Simulation summary

A neutral vacancy on the Zn sublattice ($\mathrm{V_{Zn}}$) in Pt$_{5}$ZnAl$_{2}$ (space group Cmmm, orthorhombic) (calculated in a cell of 32 atoms) was studied in HSE06, where its density of states within about 0.4 eV of the Fermi energy equals 0.259 states/eV per atom.